When Ir₄NiPd₄ (Imm2, orthorhombic) is calculated with PET-OMat-S (machine-learned potential), the G_Hill is 99.70 GPa, the Young's modulus E in the Hill approximation is 262.9 GPa, the maximum zone-centre phonon frequency ω_max of the modelled cell is 212.2 cm-1, the ΔE_mix vs. I4/mmm Ir₄Ni₅ and I4/mmm Ir₄Pd₅ is 10.88 meV per atom, the polycrystalline Poisson's ratio ν (Hill average) is 0.319 and the speed of sound (longitudinal, polycrystalline) is 4.832 km s⁻¹.

We ran DFT-r2SCAN on V₂Fe₃Ge (P6₃/mmc, hexagonal) and found that its mean density of states in a window of roughly ±0.4 eV centred on EF is 0.762 states/eV per atom, its electron spin polarization in an energy window around EF is 38.94 % and its max. atomic spin moment ms is 2.148 μ_B.

We ran DFT-r2SCAN on the (100) Au₄Sn₂Bi₃ surface (C2/m, monoclinic) (11.8 Å film) (remark: doubtful) and found that its mean density of states in a window of roughly ±0.2 eV centred on EF is 0.326 states/eV per atom.

We ran DFT-PBEsol on the (110) Co₄PdNi surface (Amm2, orthorhombic) (4.3 Å film) and found that its mean density of states in a window of roughly ±0.2 eV centred on EF is 1.218 states/eV per atom, its electron spin polarization in an energy window around EF is -75.79 % and its max. atomic spin moment ms is 1.921 μ_B.

We ran DFT-r2SCAN on the neutral selenium vacancy (site 2 of 3) in TlAsSe₃ (P2₁, monoclinic) (40-atom cell, from the pure elements) and found that its formation energy is 0.43 eV.

When the (10-11) Hf₃N₂ surface (R-3c, rhombohedral) (4.6 Å film) is calculated with DFT-r2SCAN, the average nearest-neighbour interatomic distance is 2.106 Å, the film thickness (nucleus to nucleus) is 3.554 Å and the shortest interatomic distance d_min is 2.059 Å.

When Ba₂N₂F (C2/c, monoclinic) is calculated with DFT-HSE06, the mean density of states in a window of roughly ±0.4 eV centred on EF is 0.157 states/eV per atom.

When the (100) Ag₈Al₃ surface (C2/m, monoclinic) (8.8 Å film) is calculated with DFT-r2SCAN, the E_surf is 1.17 J m-2.

We ran GAM on the (001) HfTa₅W₆ surface (Immm, orthorhombic) (13.7 Å film) and found that its mean density of states in a window of roughly ±0.2 eV centred on EF is 1.019 states/eV per atom.

We ran PBEsol+SOC on the (110) surface of AmP (Fm-3m) (11.9 Å film) and found that its work function Φ is 3.25 eV.

When the (110) TiPdSi surface (Pnma, orthorhombic) (8.0 Å film) is calculated with DFT-r2SCAN, the computed energy gap is 0.00 eV.

We ran DFT-PBEsol on Ti substituting for V in VWRh6 (P-6m2) (1 in 6) and found that its mean density of states in a window of roughly ±0.4 eV centred on EF is 0.675 states/eV per atom.

We ran rev-vdW-DF2 on a 2D sheet of WMoS₂Se₂ (C2/m, monoclinic) (2 layers) and found that its valence band maximum below the vacuum level is 5.97 eV.

We ran DFT-r2SCAN on Hf substituting for Sc in ScSi2 (C2/c) (1 in 16) and found that its substitution energy is -0.31 eV.

We ran MS2 on RhAl₃ (P4₂/mnm, tetragonal) and found that its mean density of states in a window of roughly ±0.4 eV centred on EF is 0.219 states/eV per atom.

We ran DFT (LDA) on the (100) NpAu₂Si₂ surface (I4/mmm, tetragonal) (4.2 Å film) and found that its work function Φ is 4.56 eV.